## (001)-oriented Pd4Cu3Si surface [I4/mmm, No. 139]
r²SCAN results
surface energy per unit area: 1.7 J m-2

## (111)-oriented Pd2Se surface [Pnma, No. 62]
r²SCAN results
surface energy per unit area: 0.5 J m-2

## (31-3)-oriented Ni5Ge3 surface [C2/c, No. 15], without spin polarization
r²SCAN results
surface energy per unit area: 1.6 J m-2

## PrHf4N6 [Cmcm], (130) surface
r²SCAN results
surface energy per unit area: 1.5 J m-2

## (111)-oriented half-Heusler LiMgSb surface
r²SCAN results
remark: may be polar
surface energy per unit area: 0.6 J m-2

## (112)-oriented MgZnTe2 surface [P-4m2, No. 115]
r2SCAN+rVV10 results
surface energy per unit area: 0.4 J m-2

## Zr3AsTe3 [P63/m], (12-31) surface
PBEsol results
surface energy per unit area: 0.8 J m-2

## (13-1)-oriented BiSc12Al11N24 surface [Pm, No. 6]
r²SCAN results
surface energy per unit area: 1.6 J m-2